CdVO₃ (space group P1̄); HSE06+D3(BJ) (remark: doubtful); hole mass (harmonic mean over directions) 0.419 m_e
weberite-type Ag₂Te₂O₇, Te-site vanadium (site 2 of 2), 1 in 8; HSE06 hybrid DFT; substitution energy -3.86 eV